First-principles data

- CuSeO4 (P21/m, monoclinic): DFT (r2SCAN) rms vibrational amplitude of copper along a single axis at T = 298 K 0.095 Å, rms vibrational amplitude of selenium along a single axis at T = 298 K 0.080 Å, rms vibrational amplitude of oxygen along a single axis at T = 298 K 0.104 Å
- CoCaGe2O6 (C2/c, monoclinic), calculated at 600 K: r2SCAN+U phonon thermal conductivity 2.9 W/(m K), κ_lat without phonon-isotope scattering 2.9 W/(m K), lattice thermal conductivity at a grain size of 100 nm 2.5 W/(m K), thermal diffusivity of the lattice 0.90 mm²/s, isochoric volumetric heat capacity 3.17 MJ/(m³ K), heat-capacity-weighted anharmonic linewidth (% of frequency) 4.4